Simulation summary

formula, symmetry, system, theory, result, experiment
GaAlSb2, R3m, -, r2SCAN with independent particles and HSE06's gap, variation of the optical absorption onset with polarisation 0.07 eV; electronic contribution to the relative permittivity at the independent-particle level 11.67; maximum theoretical power conversion efficiency (PCE) of a solar absorber layer 500 nm thick 27.9 %; optical absorption coefficient α at 589 nm 5.75 per μm, -
orthorhombic Cd1 O5 Ti2, "Cmcm, No. 63", "gap: HSE06, wavelength: 589, thickness: 500", r2SCAN with independent particles and HSE06's gap, variation of the optical absorption onset with polarisation 0.46 eV; optical absorption coefficient α at 589 nm 0.00 per μm; maximum theoretical power conversion efficiency (PCE) of a solar absorber layer 500 nm thick 0.0 %; electronic contribution to the relative permittivity at the independent-particle level 3.65; Abbe number (νd) 32.8, -
chalcopyrite zinc silicon diarsenide, -, -, r2SCAN+rVV10 with independent particles and HSE06's gap, variation of the optical absorption onset with polarisation 0.13 eV; electronic contribution to the relative permittivity at the independent-particle level 10.36; maximum theoretical power conversion efficiency (PCE) of a solar absorber layer 500 nm thick 13.1 %; optical absorption coefficient α at 589 nm 0.10 per μm, electronic permittivity 10.308 (in the basal plane)
orthorhombic silicon(IV) selenide (SiSe2), "Fdd2, No. 43", "gap: HSE06, wavelength: 589, thickness: 500", r2SCAN with independent particles and HSE06's gap, variation of the optical absorption onset with polarisation 0.04 eV; optical absorption coefficient α at 589 nm 0.00 per μm; maximum theoretical power conversion efficiency (PCE) of a solar absorber layer 500 nm thick 2.0 %; electronic contribution to the relative permittivity at the independent-particle level 5.84; Abbe number (νd) 14.0, -
thortveitite (scandium pyrosilicate), -, "gap: HSE06, wavelength: 589, thickness: 500", r2SCAN with independent particles and HSE06's gap, variation of the optical absorption onset with polarisation 0.27 eV; optical absorption coefficient α at 589 nm 0.00 per μm; maximum theoretical power conversion efficiency (PCE) of a solar absorber layer 500 nm thick 0.0 %; electronic contribution to the relative permittivity at the independent-particle level 3.08; Abbe number (νd) 56.0, -
Ga8SbAs7, F-43m, -, r2SCAN with independent particles and G0W0's gap, variation of the optical absorption onset with polarisation 0.00 eV; electronic contribution to the relative permittivity at the independent-particle level 11.19; maximum theoretical power conversion efficiency (PCE) of a solar absorber layer 30 nm thick 7.2 %; optical absorption coefficient α at 589 nm 5.02 per μm, -
rhombohedral cadmium carbodiimide (CdCN2), "R-3m, No. 166", "gap: own, wavelength: 589, thickness: 500", r2SCAN+rVV10 with independent particles and r2SCAN+rVV10's gap, variation of the optical absorption onset with polarisation 0.13 eV; optical absorption coefficient α at 589 nm 0.00 per μm; maximum theoretical power conversion efficiency (PCE) of a solar absorber layer 500 nm thick 0.7 %; electronic contribution to the relative permittivity at the independent-particle level 4.48; Abbe number (νd) 19.2, -
V3O7, C2/c, -, r2SCAN+U with independent particles and r2SCAN+U's gap, variation of the optical absorption onset with polarisation 1.04 eV; electronic contribution to the relative permittivity at the independent-particle level 6.09; optical absorption coefficient α at 589 nm 0.61 per μm, -